4H-silicon carbide, Mg replacing Si, 4H polytype, charge +1, spin 3/2, on the quasi-cubic site of Si, about C3v symmetry, nucleus: C with 4 Si at 1.88 to 1.90 Å, 2.93 Å from the atom with the most spin, mean of 3 alike by r2SCAN on HSE06 geometries (remark: in a test radical the isotropic part was over 25% off the all-electron value) => isotropic HFCC for ¹³C 4.76 MHz, b(¹³C) (where A∥ = a + 2b) 2.02 MHz